DFT results

Formula; System; Theory; Result
the transition state of the gas-phase ligand exchange RhCl3 + SiH2I2 → RhCl2I + SiH2ClI; triplet path; ωB97X-D3(BJ); "Rh-Cl distance (breaking bond) 2.33 Å; Rh-Cl Mayer bond order (breaking bond) 0.62; Si-I distance (breaking bond) 2.73 Å; Si-I Mayer bond order (breaking bond) 0.63; Rh-I distance (forming bond) 2.54 Å; Rh-I Mayer bond order (forming bond) 0.86"
RhClF2 + HF → RhF3 + HCl (gas-phase protonolysis); -; ωB97X-D3(BJ); "Rh-Cl distance (reacting bond in the first reactant) 2.18 Å; Rh-Cl Mayer bond order (reacting bond in the first reactant) 1.10; Hirshfeld charge on the Rh in the first reactant 0.65 e; H-F distance (reacting bond in the second reactant) 0.93 Å; H-F Mayer bond order (reacting bond in the second reactant) 0.97"
the reactant complex of the gas-phase protolysis RhClI2 + HI → RhI3 + HCl; singlet; ωB97X-D3(BJ); "Rh-Cl distance (bond that the reaction breaks) 2.20 Å; Rh-Cl Mayer bond order (bond that the reaction breaks) 1.03; H-I distance (bond that the reaction breaks) 1.61 Å; H-I Mayer bond order (bond that the reaction breaks) 0.95; Rh-I distance (bond that the reaction forms) 2.71 Å; Rh-I Mayer bond order (bond that the reaction forms) 0.51"
gas-phase ligand-exchange reaction RhCl(CO)2 + In(CH3)3 → Rh(CH3)(CO)2 + In(CH3)2Cl; -; ωB97X-D3(BJ); "Rh-Cl distance (reacting bond in the first reactant) 2.24 Å; Rh-Cl Mayer bond order (reacting bond in the first reactant) 0.84; Hirshfeld charge on the Rh in the first reactant 0.27 e; In-C distance (reacting bond in the second reactant) 2.15 Å; In-C Mayer bond order (reacting bond in the second reactant) 1.03; Hirshfeld charge on the In in the second reactant 0.60 e"